Simulation summary

## Ta(NMe2)5 adsorbed on hydroxylated bixbyite In2O3(111), with 3.4 bridging OH per nm², not dissociated, surface concentration 0.56E14 cm-2
r²SCAN+rVV10 results
remark: the gap nearly closes, so it's sensitive to the cell and method; a bond of the surface opens
min. d(Ta–O), adsorbate Ta to surface O: 2.20 Å
length of the shortest O-H···N H-bond, measured from the surface H atom to the acceptor: 1.91 Å
largest change in Ta-N bond length on adsorption: 0.077 Å
largest change in C-N bond length on adsorption: -0.024 Å
largest change in C-H bond length on adsorption: 0.024 Å